Computed values

| formula | symmetry | functional | theoretical electronic band gap [eV] |
|---|---|---|---|
| PdCo₃Ge₂Si₂ | No. 6 | revPBE | 0.00 |